First-principles data

SrMg7Al16Ge8N32 (I-42m) / r2SCANh / theoretical band gap with SOC 4.25 eV / mass density 4.00 g/cm^3 / decomposition energy (negative if stable) 80 meV atom⁻¹
ordered Ag2BeSiTe3.875S0.125 (P1, triclinic) / HSEsol / theoretical band gap with SOC 1.53 eV / mass density 5.82 g/cm^3 / decomposition energy (negative if stable) 12 meV atom⁻¹